{"formula": "cubic Na3SbTe3", "sg": "P2_13", "xc": "HSE06", "calculated minimum direct band gap [eV]": 2.12}